* LuRu3O9 [P21/m], (001) surface, ending in half a plane of Ru over O: r2SCAN meta-GGA energy of occupied surface states above the valence band maximum 0.23 eV, mean in-plane tensile surface stress 0.8 N/m